1. InGaZnO4 (amorphous, low density, 5.24 g/cm³), O atom (bonded to 2 In, 1 Ga and 1 Zn; 2.67 Å from the defect) at an O vacancy holding one H (charge -1; as H on metal; the missing O was bonded to 1 In, 1 Ga and 1 Zn; nearest metals Ga at 1.8 Å, Zn at 2.1 Å, In at 2.3 Å, Zn at 2.9 Å and Zn at 3.2 Å): HSE06 on r2SCAN geometries (remark: such values missed their lab check; a learned potential made the glass; it may ionize in a larger cell; metals trap two of the electrons, and in HSE06 such forms are almost never as stable as charge +1) ¹⁷O C_Q 4.21 MHz